Relaxed structures from a DFT study of the asymmetric 51.7° grain boundary (6 -8 5)/(2 0 -1) (Σ25) in fcc Cu

They can include metastable forms and reference structures, such as a clean host or a free molecule. Learned potentials proposed many of the starting structures, and made any amorphous part.

A form of the boundary (Cu189), relaxed in r2SCAN:
189
Lattice="6.6894 0 -0.0033 0.9556 10.6843 -0.0048 -2.9335 -2.1353 30.6815" pbc="T T T"
Cu 5.486 10.282 0.086
Cu 1.18 9.468 0.263
Cu 3.566 8.649 0.446
Cu 5.949 7.845 0.605
Cu 1.646 7.035 0.745
Cu 4.053 6.221 0.902
Cu 6.452 5.409 1.049
Cu 2.157 4.594 1.17
Cu 4.56 3.788 1.323
Cu 0.263 2.963 1.481
Cu 2.654 2.153 1.637
Cu 5.028 1.344 1.804
Cu 0.726 0.528 1.982
Cu 4.061 10.396 2.18
Cu 6.429 9.592 2.339
Cu 2.126 8.787 2.515
Cu 4.525 7.969 2.721
Cu 2.601 6.36 2.948
Cu 6.892 7.165 2.858
Cu 5.02 5.556 3.134
Cu 0.726 4.708 3.257
Cu 3.126 3.917 3.38
Cu 5.514 3.095 3.538
Cu 1.24 2.273 3.702
Cu 3.606 1.463 3.891
Cu 5.979 0.652 4.034
Cu 1.671 -0.147 4.252
Cu 5.009 9.704 4.472
Cu 0.665 8.918 4.593
Cu 3.068 8.111 4.763
Cu 1.15 6.432 5.035
Cu 3.548 5.713 5.134
Cu 5.493 7.309 5.124
Cu 5.976 4.85 5.318
Cu 1.732 4.013 5.47
Cu 4.067 3.243 5.589
Cu -0.167 2.396 5.712
Cu 2.214 1.619 5.989
Cu 4.583 0.781 6.125
Cu 0.215 -0.01 6.298
Cu 3.548 9.859 6.515
Cu 1.497 8.108 6.73
Cu 5.936 9.103 6.957
Cu 3.909 7.471 7.098
Cu 4.457 5.074 7.241
Cu 2.109 5.718 7.253
Cu 0.311 4.143 7.434
Cu 5.127 2.638 7.658
Cu 6.291 6.669 7.786
Cu 0.843 1.757 8.014
Cu 2.743 3.409 8.057
Cu 3.262 0.95 8.177
Cu 1.904 9.737 8.399
Cu 5.601 0.378 8.592
Cu 4.262 9.172 8.876
Cu 1.705 7.243 9.012
Cu 5.48 4.584 9.235
Cu 4.059 6.692 9.499
Cu 1.2 4.81 9.585
Cu 6.603 8.819 9.592
Cu 4.554 2.401 9.885
Cu 1.783 0.575 9.977
Cu 0.337 2.491 10.367
Cu 3.382 4.462 10.518
Cu 6.33 6.537 10.492
Cu 4.136 0.11 10.563
Cu 2.434 8.827 10.624
Cu -0.172 -0.007 11.216
Cu 2.012 6.432 11.321
Cu 4.779 8.455 11.287
Cu 2.75 2.186 11.426
Cu 5.715 4.219 11.51
Cu 1.402 4.107 12.089
Cu 4.33 6.186 12.094
Cu 0.468 8.321 12.082
Cu 2.327 -0.215 12.226
Cu 5.164 1.876 12.177
Cu 4.716 -0.467 12.937
Cu 0.84 1.717 12.867
Cu 0.014 5.998 12.939
Cu 3.766 3.848 12.969
Cu 2.87 8.111 12.969
Cu 0.406 -0.64 13.696
Cu 2.384 5.777 13.742
Cu 5.242 7.897 13.727
Cu 3.272 1.484 13.772
Cu -0.514 3.614 13.8
Cu 1.852 3.417 14.525
Cu 4.759 5.562 14.514
Cu 0.94 7.702 14.521
Cu 2.827 -0.873 14.574
Cu -1.025 1.263 14.55
Cu 1.356 1.069 15.306
Cu 4.235 3.191 15.347
Cu 0.461 5.346 15.332
Cu 6.171 9.61 15.331
Cu 3.34 7.467 15.374
Cu 5.721 7.273 16.129
Cu 1.869 9.409 16.105
Cu 3.756 0.834 16.159
Cu -0.062 2.975 16.165
Cu 2.844 5.12 16.154
Cu 2.313 2.76 16.937
Cu 5.211 4.923 16.88
Cu 1.425 7.053 16.908
Cu -0.546 0.639 16.952
Cu 4.291 9.177 16.983
Cu 1.826 0.426 17.71
Cu 4.682 2.538 17.74
Cu 0.93 4.688 17.711
Cu -0.02 9.004 17.742
Cu 3.857 6.819 17.812
Cu -0.467 6.66 18.502
Cu 2.369 8.751 18.454
Cu 4.228 0.216 18.597
Cu 0.366 2.351 18.585
Cu 3.294 4.43 18.59
Cu -1.019 4.317 19.169
Cu 1.946 6.35 19.253
Cu -0.083 0.081 19.392
Cu 2.684 2.104 19.358
Cu 4.869 8.543 19.463
Cu 2.262 -0.29 20.055
Cu 0.56 8.427 20.117
Cu 5.056 2 20.184
Cu 1.315 4.075 20.161
Cu 4.359 6.046 20.312
Cu 2.913 7.962 20.702
Cu 0.142 6.136 20.794
Cu -1.907 -0.282 21.087
Cu 3.496 3.727 21.094
Cu 0.637 1.845 21.18
Cu -0.784 3.953 21.444
Cu 2.991 1.294 21.667
Cu 0.434 -0.636 21.803
Cu -0.905 8.159 22.088
Cu 2.793 -1.2 22.28
Cu 1.434 7.587 22.502
Cu 1.954 5.127 22.623
Cu 3.853 6.779 22.665
Cu -1.595 1.867 22.894
Cu -0.431 5.898 23.021
Cu 4.385 4.394 23.245
Cu 2.588 2.818 23.426
Cu 0.239 3.463 23.439
Cu 0.787 1.066 23.582
Cu -1.24 -0.566 23.722
Cu 3.199 0.428 23.949
Cu 1.148 -1.323 24.164
Cu 4.481 8.547 24.382
Cu 0.113 7.756 24.554
Cu 2.482 6.918 24.69
Cu 4.864 6.141 24.968
Cu 0.63 5.294 25.09
Cu 2.964 4.523 25.209
Cu -1.279 3.686 25.361
Cu 1.149 2.823 25.546
Cu -0.797 1.227 25.555
Cu 3.547 2.104 25.644
Cu 1.629 0.425 25.916
Cu 4.032 -0.381 26.086
Cu -0.313 -1.168 26.207
Cu 3.025 8.683 26.427
Cu -1.283 7.884 26.645
Cu 1.09 7.073 26.788
Cu 3.457 6.264 26.977
Cu -0.818 5.442 27.141
Cu 1.57 4.62 27.299
Cu 3.97 3.828 27.422
Cu -0.324 2.981 27.546
Cu 2.095 2.177 27.731
Cu -2.196 1.371 27.821
Cu 0.172 0.568 27.958
Cu 2.571 -0.25 28.164
Cu -1.733 -1.055 28.34
Cu 0.635 -1.86 28.5
Cu 3.97 8.008 28.697
Cu -0.332 7.192 28.876
Cu 2.042 6.384 29.043
Cu 4.433 5.574 29.198
Cu 0.137 4.749 29.356
Cu 2.54 3.943 29.509
Cu -1.756 3.128 29.63
Cu 0.644 2.315 29.777
Cu 3.051 1.501 29.934
Cu -1.253 0.692 30.074
Cu 1.13 -0.113 30.233
Cu 3.516 -0.931 30.416
Cu -0.79 -1.745 30.593

A form of the boundary (Cu185), relaxed in r2SCAN:
185
Lattice="6.6894 0 -0.0032 0.9556 10.6843 -0.0033 -3.2775 -2.9504 30.0059" pbc="T T T"
Cu 1.696 4.937 0.034
Cu 4.099 4.122 0.091
Cu 6.499 3.319 0.235
Cu 2.206 2.497 0.425
Cu 4.578 1.695 0.609
Cu 0.267 0.883 0.814
Cu 2.647 0.075 1.043
Cu 5.96 9.952 1.256
Cu 1.658 9.134 1.453
Cu 4.045 8.363 1.677
Cu 6.413 7.515 1.826
Cu 2.144 6.715 2.035
Cu 0.254 5.101 2.103
Cu 4.513 5.936 2.108
Cu 2.692 4.283 2.169
Cu 5.086 3.491 2.28
Cu 0.79 2.654 2.464
Cu 3.176 1.838 2.694
Cu 5.518 1.058 2.863
Cu 1.238 0.235 3.082
Cu 4.583 10.155 3.438
Cu 6.914 9.269 3.496
Cu 2.65 8.504 3.745
Cu 4.998 7.738 3.976
Cu 0.714 6.83 4.094
Cu 1.312 4.451 4.177
Cu 5.507 5.27 4.218
Cu 3.701 3.636 4.294
Cu 6.054 2.864 4.468
Cu 3.148 6.101 4.502
Cu 1.765 2.069 4.721
Cu -0.264 0.396 5.01
Cu 4.143 1.296 5.136
Cu 2.113 -0.304 5.428
Cu 1.177 8.603 5.687
Cu 5.494 9.573 5.963
Cu 5.82 6.918 6.139
Cu 0.034 4.648 6.206
Cu 3.57 7.982 6.162
Cu 2.501 4.12 6.278
Cu 4.747 3.414 6.537
Cu 0.193 2.147 6.602
Cu 1.676 6.366 6.68
Cu 2.588 1.7 7.049
Cu -0.034 -0.312 7.244
Cu 4.038 5.761 7.523
Cu 2.35 -0.678 7.8
Cu 4.913 1.339 7.761
Cu 0.294 8.046 7.885
Cu 1.142 3.698 8.127
Cu -0.267 5.658 8.448
Cu 2.682 7.746 8.514
Cu 3.522 3.431 8.622
Cu 5.559 9.807 8.632
Cu 0.787 1.311 8.793
Cu 5.862 3.181 9.321
Cu 2.199 5.465 9.31
Cu 4.997 7.48 9.288
Cu 3.143 1.068 9.462
Cu 1.296 9.628 9.507
Cu 4.547 5.162 10.103
Cu 5.518 0.849 10.224
Cu 0.725 7.277 10.183
Cu 3.645 9.412 10.22
Cu 1.709 3.008 10.329
Cu 0.241 4.922 10.889
Cu 4.086 2.803 11.026
Cu 3.123 7.093 10.965
Cu 6.003 9.178 11.006
Cu 1.247 0.646 11.101
Cu 3.631 0.443 11.843
Cu -0.229 2.578 11.793
Cu 2.656 4.756 11.766
Cu 5.495 6.843 11.751
Cu 1.705 8.977 11.84
Cu -0.685 0.22 12.62
Cu 5.04 4.517 12.567
Cu 1.194 6.628 12.566
Cu 4.091 8.779 12.612
Cu 2.195 2.373 12.654
Cu 1.716 0.011 13.443
Cu 4.582 2.162 13.425
Cu 0.734 4.289 13.366
Cu 3.594 6.436 13.381
Cu -0.224 8.551 13.395
Cu 4.104 -0.193 14.223
Cu 0.275 1.937 14.21
Cu 3.134 4.09 14.198
Cu -0.712 6.208 14.174
Cu 2.166 8.343 14.198
Cu -0.206 -0.414 15.007
Cu 2.677 1.732 15.033
Cu 5.521 3.863 14.999
Cu 1.676 5.994 14.97
Cu 4.559 8.14 14.997
Cu 2.187 -0.617 15.806
Cu 5.065 1.518 15.83
Cu 1.219 3.636 15.805
Cu 4.078 5.789 15.794
Cu 0.249 7.919 15.781
Cu 4.577 -0.825 16.609
Cu 0.759 1.29 16.623
Cu 3.619 3.437 16.637
Cu -0.229 5.564 16.579
Cu 2.637 7.715 16.56
Cu 2.158 5.353 17.349
Cu 0.262 -1.053 17.392
Cu 3.159 1.098 17.437
Cu -0.687 3.209 17.437
Cu 5.038 7.506 17.384
Cu 2.648 -1.251 18.163
Cu 1.697 2.971 18.238
Cu 4.582 5.148 18.21
Cu 0.722 7.283 18.16
Cu -1.142 0.883 18.252
Cu 3.106 7.08 18.902
Cu -1.65 -1.452 18.997
Cu 1.23 0.633 19.039
Cu 0.267 4.923 18.977
Cu 4.112 2.804 19.114
Cu 2.644 4.718 19.675
Cu 0.708 -1.686 19.783
Cu 3.628 0.449 19.821
Cu -1.165 6.877 19.779
Cu -0.194 2.564 19.9
Cu 3.057 -1.902 20.496
Cu 1.21 6.658 20.542
Cu -0.644 0.246 20.715
Cu 2.154 2.261 20.694
Cu -1.509 4.545 20.682
Cu 3.566 6.415 21.21
Cu -1.206 -2.081 21.372
Cu 0.831 4.295 21.381
Cu 1.671 -0.02 21.49
Cu 4.62 2.068 21.556
Cu 3.211 4.029 21.877
Cu 4.059 -0.32 22.119
Cu -0.56 6.387 22.242
Cu 2.003 8.404 22.204
Cu 0.315 1.965 22.481
Cu 4.387 8.038 22.759
Cu 1.765 6.026 22.955
Cu 2.677 1.36 23.324
Cu 4.16 5.579 23.402
Cu -0.394 4.312 23.467
Cu 1.852 3.607 23.725
Cu 0.783 -0.256 23.841
Cu 4.319 3.078 23.798
Cu -1.467 0.808 23.864
Cu -1.141 -1.846 24.041
Cu 3.176 -0.877 24.317
Cu 2.241 8.03 24.575
Cu 0.21 6.43 24.868
Cu 4.617 7.331 24.994
Cu 2.588 5.657 25.283
Cu 1.205 1.625 25.501
Cu -1.701 4.862 25.535
Cu 0.652 4.09 25.71
Cu -1.154 2.456 25.786
Cu 3.041 3.275 25.827
Cu 3.639 0.896 25.909
Cu -0.645 -0.012 26.028
Cu 1.703 -0.778 26.259
Cu -2.561 -1.543 26.507
Cu -0.23 -2.429 26.566
Cu 3.115 7.491 26.922
Cu -1.165 6.668 27.141
Cu 1.177 5.888 27.309
Cu 3.563 5.072 27.54
Cu -0.733 4.235 27.724
Cu 1.661 3.444 27.835
Cu -0.16 1.79 27.895
Cu 4.099 2.625 27.901
Cu 2.209 1.011 27.969
Cu -2.06 0.211 28.177
Cu 0.308 -0.637 28.326
Cu 2.695 -1.408 28.55
Cu -1.607 -2.226 28.748
Cu 1.706 7.651 28.96
Cu 4.086 6.843 29.19
Cu -0.224 6.031 29.395
Cu 2.147 5.229 29.579
Cu -2.146 4.407 29.769
Cu 0.254 3.604 29.913
Cu 2.657 2.789 29.97

A form of the boundary (Cu187), relaxed in r2SCAN:
187
Lattice="6.6894 0 0.0009 0.9556 10.6843 -0.0127 0.1744 -4.3252 30.3381" pbc="T T T"
Cu 0.478 5.342 0
Cu 2.888 4.537 0.124
Cu 5.295 3.707 0.239
Cu 0.997 2.911 0.402
Cu 3.383 2.093 0.573
Cu 5.762 1.272 0.755
Cu 1.448 0.474 0.942
Cu 4.782 10.337 1.13
Cu 7.155 9.518 1.324
Cu 2.841 8.737 1.508
Cu 5.221 7.903 1.681
Cu 0.931 7.098 1.875
Cu 3.299 6.315 1.974
Cu 5.725 5.48 2.06
Cu 1.453 4.678 2.215
Cu 3.857 3.861 2.296
Cu 6.257 3.031 2.454
Cu 1.969 2.217 2.644
Cu 4.337 1.402 2.824
Cu 6.721 0.586 3.007
Cu 2.423 -0.196 3.217
Cu 5.736 9.642 3.403
Cu 1.433 8.839 3.613
Cu 3.778 8.074 3.783
Cu 6.188 7.214 3.954
Cu 4.256 5.647 4.109
Cu 6.689 4.814 4.23
Cu 1.895 6.43 4.288
Cu 2.462 3.984 4.356
Cu 4.802 3.192 4.467
Cu 0.544 2.372 4.661
Cu 2.944 1.561 4.964
Cu 5.285 0.726 5.055
Cu 1.03 -0.054 5.255
Cu 4.34 9.847 5.539
Cu 6.696 8.938 5.657
Cu 4.67 7.362 5.981
Cu 2.385 8.227 6.011
Cu 5.172 4.981 6.204
Cu 1.105 4.257 6.289
Cu 7.088 6.602 6.429
Cu 5.734 2.572 6.581
Cu 3.41 3.375 6.612
Cu 1.435 1.829 6.938
Cu 2.847 5.935 7.132
Cu 6.283 0.048 7.179
Cu 3.928 1.009 7.493
Cu 1.993 -0.565 7.618
Cu 5.249 9.023 7.719
Cu 1.032 8.429 8.103
Cu 6.362 4.324 8.154
Cu 5.145 6.399 8.217
Cu 2.026 3.854 8.519
Cu 6.18 1.843 8.74
Cu 3.367 7.941 8.867
Cu 4.359 3.527 9.02
Cu 0.973 6.117 8.96
Cu 1.89 1.461 9.264
Cu 5.541 -0.461 9.371
Cu 3.238 5.622 9.814
Cu 6.034 7.853 9.913
Cu 1.207 -0.786 9.95
Cu 4.146 1.334 10.075
Cu 7.052 3.462 10.242
Cu 5.615 5.421 10.552
Cu 3.549 -1.026 10.655
Cu 1.742 7.606 10.715
Cu 2.716 3.263 10.855
Cu 6.583 1.117 10.975
Cu 4.124 7.328 11.433
Cu 1.332 5.274 11.494
Cu 6.025 -1.227 11.63
Cu 5.08 3.062 11.587
Cu 2.246 0.898 11.655
Cu 3.702 5.018 12.291
Cu 6.511 7.111 12.289
Cu 1.742 -1.423 12.366
Cu 4.607 0.672 12.42
Cu 0.827 2.836 12.509
Cu 4.109 -1.666 13.133
Cu 6.075 4.785 13.071
Cu 2.246 6.936 13.119
Cu 3.203 2.624 13.225
Cu 0.331 0.467 13.28
Cu 1.788 4.591 13.93
Cu 4.624 6.698 13.899
Cu 6.526 -1.871 13.975
Cu 2.715 0.266 14.033
Cu 5.569 2.394 13.997
Cu 4.161 4.354 14.714
Cu 7.014 6.487 14.694
Cu 2.243 -2.064 14.776
Cu 5.09 0.032 14.807
Cu 1.287 2.188 14.85
Cu 6.537 4.134 15.483
Cu 2.734 6.291 15.526
Cu 0.809 -0.165 15.639
Cu 3.663 1.968 15.619
Cu 5.581 8.387 15.557
Cu 2.254 3.928 16.336
Cu 5.108 6.056 16.3
Cu 3.2 -0.375 16.434
Cu 6.035 1.731 16.403
Cu 1.298 8.193 16.357
Cu 4.621 3.698 17.107
Cu 7.492 5.856 17.053
Cu 5.578 -0.614 17.214
Cu 3.715 7.988 17.2
Cu 1.749 1.537 17.262
Cu 6.997 3.487 17.824
Cu 3.216 5.651 17.913
Cu 1.312 -0.788 18.044
Cu 4.122 1.305 18.042
Cu 6.082 7.746 17.967
Cu 2.743 3.26 18.745
Cu 5.578 5.424 18.678
Cu 1.799 7.55 18.703
Cu 6.492 1.049 18.839
Cu 3.699 -1.006 18.9
Cu 1.241 5.205 19.358
Cu 5.108 3.06 19.478
Cu 6.081 -1.283 19.618
Cu 4.274 7.348 19.677
Cu 2.208 0.901 19.781
Cu 0.772 2.861 20.091
Cu 3.677 4.989 20.258
Cu 1.79 -1.531 20.419
Cu 6.617 7.109 20.382
Cu 4.586 0.7 20.519
Cu 2.282 6.783 20.962
Cu 5.934 4.862 21.069
Cu 3.465 2.796 21.313
Cu 6.85 0.206 21.373
Cu 4.457 -1.619 21.466
Cu 1.644 4.48 21.593
Cu 5.797 2.469 21.814
Cu 2.679 -0.076 22.115
Cu 6.791 -2.107 22.23
Cu 1.462 1.998 22.179
Cu 2.574 -2.701 22.614
Cu 5.831 6.888 22.715
Cu 3.895 5.313 22.84
Cu 4.976 0.387 23.201
Cu 1.541 6.274 23.154
Cu 6.388 4.494 23.394
Cu 4.413 2.948 23.72
Cu 2.09 3.75 23.752
Cu 0.736 -0.28 23.904
Cu 6.719 2.065 24.044
Cu 2.651 1.342 24.129
Cu 5.439 -1.904 24.322
Cu 3.154 -1.04 24.352
Cu 1.127 -2.615 24.676
Cu 3.483 -3.524 24.794
Cu 6.794 6.377 25.078
Cu 2.538 5.596 25.278
Cu 4.88 4.761 25.369
Cu 7.279 3.951 25.672
Cu 3.022 3.131 25.866
Cu 5.929 -0.108 26.045
Cu 5.362 2.339 25.977
Cu 1.134 1.509 26.103
Cu 3.567 0.675 26.224
Cu 1.635 -0.892 26.379
Cu 4.046 -1.751 26.55
Cu 6.391 -2.517 26.72
Cu 2.088 -3.32 26.93
Cu 5.401 6.519 27.116
Cu 1.102 5.736 27.326
Cu 3.487 4.921 27.509
Cu 5.855 4.105 27.689
Cu 1.566 3.292 27.879
Cu 3.967 2.462 28.037
Cu 6.37 1.645 28.118
Cu 2.098 0.842 28.273
Cu 4.524 0.008 28.359
Cu 6.893 -0.776 28.458
Cu 2.602 -1.581 28.652
Cu 4.983 -2.414 28.824
Cu 0.668 -3.196 29.008
Cu 3.042 -4.015 29.203
Cu 6.376 5.848 29.391
Cu 2.062 5.051 29.578
Cu 4.441 4.23 29.76
Cu 6.826 3.411 29.931
Cu 2.529 2.616 30.094
Cu 4.936 1.786 30.209

A form of the boundary (Cu184), relaxed in r2SCAN:
184
Lattice="6.6894 0 -0.0051 0.9556 10.6843 -0.0079 -2.2405 -0.3698 29.9412" pbc="T T T"
Cu 0.478 5.342 0
Cu 2.846 4.544 0.205
Cu 5.215 3.718 0.387
Cu 0.913 2.914 0.591
Cu 3.285 2.121 0.745
Cu 5.688 1.286 0.847
Cu 1.423 0.494 1.008
Cu 4.779 10.348 1.069
Cu 7.205 9.529 1.184
Cu 2.932 8.712 1.359
Cu 5.313 7.89 1.499
Cu 1.008 7.088 1.681
Cu 3.4 6.288 1.882
Cu 5.752 5.455 2.079
Cu 1.441 4.652 2.289
Cu 3.79 3.875 2.497
Cu 6.173 3.021 2.652
Cu 4.236 1.432 2.929
Cu -0.018 0.627 3.048
Cu 1.882 2.256 2.966
Cu 5.747 9.683 3.184
Cu 3.345 10.493 3.165
Cu 1.498 8.864 3.374
Cu 3.913 8.032 3.62
Cu 6.265 7.214 3.74
Cu 2.011 6.421 3.913
Cu 4.364 5.638 4.206
Cu 6.713 4.74 4.322
Cu 4.687 3.139 4.706
Cu 2.401 4.022 4.701
Cu 5.217 0.732 5.064
Cu 0.408 2.411 5.067
Cu 0.956 0.038 5.222
Cu 6.704 9.075 5.278
Cu 4.372 9.827 5.264
Cu 2.423 8.288 5.594
Cu 2.842 1.696 5.783
Cu 0.609 6.497 5.848
Cu 4.928 7.459 6.111
Cu 2.988 5.903 6.28
Cu 5.284 4.82 6.373
Cu 1.027 4.151 6.79
Cu 5.163 2.161 6.937
Cu 3.156 10.272 7.193
Cu 0.511 8.333 7.353
Cu 0.847 1.686 7.522
Cu 3.395 3.762 7.51
Cu 5.684 10.334 7.468
Cu 2.86 7.925 7.905
Cu 6.45 6.092 8.008
Cu 3.203 1.458 8.447
Cu 5.994 3.707 8.563
Cu 2.102 5.703 8.563
Cu 5.136 8.02 8.616
Cu 1.291 10.108 8.673
Cu 4.459 5.573 9.235
Cu 5.582 1.326 9.273
Cu 1.669 3.387 9.27
Cu 3.692 9.827 9.462
Cu 0.858 7.694 9.573
Cu 1.286 1.115 10.121
Cu 4.062 3.223 10.052
Cu 0.262 5.325 10.242
Cu 6.07 9.676 10.159
Cu 3.208 7.467 10.258
Cu 3.667 0.903 10.931
Cu -0.214 2.996 10.941
Cu 2.65 5.129 10.951
Cu 5.56 7.267 10.98
Cu 1.775 9.437 11.036
Cu -0.643 0.672 11.743
Cu 2.191 2.808 11.729
Cu 5.024 4.921 11.722
Cu 4.166 9.212 11.81
Cu 1.275 7.045 11.859
Cu 4.578 2.593 12.531
Cu 1.753 0.465 12.557
Cu 0.751 4.7 12.583
Cu 3.659 6.848 12.608
Cu 6.533 8.991 12.575
Cu 0.282 2.364 13.349
Cu 4.136 0.246 13.36
Cu 3.149 4.51 13.353
Cu 6.032 6.632 13.379
Cu 2.237 8.779 13.4
Cu 2.677 2.164 14.146
Cu -0.174 0.016 14.163
Cu 5.54 4.293 14.153
Cu 1.743 6.417 14.205
Cu 4.624 8.57 14.193
Cu 5.067 1.948 14.954
Cu 1.245 4.074 14.957
Cu 4.137 6.22 14.982
Cu 0.315 8.346 14.985
Cu 3.169 10.489 14.962
Cu 0.758 1.725 15.746
Cu 3.639 3.877 15.734
Cu -0.158 6.001 15.786
Cu 2.704 8.13 15.793
Cu 5.556 10.279 15.776
Cu 3.145 1.516 16.54
Cu -0.651 3.662 16.56
Cu 2.233 5.784 16.586
Cu 5.099 7.93 16.59
Cu 1.246 10.049 16.579
Cu 1.723 3.447 17.331
Cu -1.151 1.304 17.364
Cu 4.631 5.594 17.357
Cu 0.804 7.701 17.408
Cu 3.629 9.829 17.382
Cu 1.216 1.083 18.129
Cu 4.107 3.249 18.08
Cu 0.358 5.373 18.217
Cu 3.191 7.486 18.211
Cu 6.025 9.622 18.197
Cu 3.607 0.858 18.903
Cu -0.179 3.027 18.959
Cu 2.732 5.166 18.988
Cu 5.596 7.299 18.998
Cu 1.714 9.392 19.008
Cu 2.174 2.828 19.681
Cu 5.12 4.969 19.698
Cu -0.688 0.618 19.78
Cu 4.096 9.179 19.818
Cu 1.32 7.072 19.887
Cu 4.524 2.601 20.366
Cu 1.69 0.468 20.478
Cu 0.923 4.721 20.705
Cu 3.713 6.907 20.669
Cu -0.2 8.968 20.667
Cu 4.091 0.186 21.266
Cu 0.246 2.275 21.324
Cu 3.28 4.591 21.376
Cu -0.612 6.588 21.377
Cu 2.179 8.837 21.492
Cu -1.068 4.202 21.931
Cu 2.522 2.37 22.034
Cu 1.987 6.532 22.429
Cu 4.535 8.608 22.417
Cu -0.302 -0.039 22.471
Cu 4.871 1.962 22.586
Cu 2.225 0.022 22.746
Cu 0.219 8.134 23.003
Cu 4.355 6.143 23.149
Cu 0.098 5.474 23.566
Cu 2.393 4.392 23.66
Cu 0.454 2.835 23.828
Cu 4.773 3.798 24.091
Cu 2.54 8.599 24.156
Cu 2.959 2.006 24.345
Cu 1.01 0.467 24.675
Cu -1.322 1.219 24.661
Cu 4.426 10.257 24.717
Cu 4.974 7.884 24.872
Cu 0.165 9.563 24.875
Cu 2.981 6.272 25.238
Cu 0.695 7.156 25.233
Cu -1.331 5.555 25.617
Cu 1.018 4.656 25.733
Cu 3.371 3.873 26.026
Cu -0.883 3.08 26.199
Cu 1.469 2.263 26.319
Cu 3.884 1.431 26.565
Cu 2.036 -0.199 26.774
Cu -0.365 0.611 26.755
Cu 5.4 9.667 26.892
Cu 3.5 8.039 26.973
Cu 1.146 8.862 27.01
Cu -0.792 7.274 27.287
Cu 1.592 6.419 27.442
Cu 3.94 5.642 27.651
Cu -0.37 4.839 27.86
Cu 1.982 4.007 28.057
Cu 4.374 3.207 28.259
Cu 0.069 2.404 28.44
Cu 2.45 1.582 28.58
Cu -1.823 0.766 28.756
Cu 0.602 -0.054 28.87
Cu 3.959 9.801 28.932
Cu -0.306 9.008 29.092
Cu 2.097 8.174 29.194
Cu 4.469 7.38 29.348
Cu 0.167 6.576 29.552
Cu 2.536 5.751 29.734
